When MoSi$_{2}$C$_{3}$ [P6$_{3}$mc] is calculated with PBEsol (remark: without LO-TO splitting), the ω$_{max}$(Γ) is 817 cm-1.
When FrCs$_{3}$I$_{4}$ [Cmmm] is calculated with r2SCAN (remark: without LO-TO splitting), the ω$_{max}$(Γ) is 64 cm-1.